DFT results

crystal  space group  case  method  result
tetragonal ScTiLa$_2$O$_6$  P4/mmm  on the lattice of La2TiFeO6  revPBE  density of states within about 0.2 eV of the Fermi energy 0.352 states/eV per atom
WC-type NbN  P-6m2  -3.6% biaxial strain in the (10-10) plane  LDA  density of states within about 0.2 eV of the Fermi energy 0.132 states/eV per atom; ΔE vs. the undeformed cell 72.34 meV per atom; average in-plane normal stress (+ tensile, − compressive) -31.92 GPa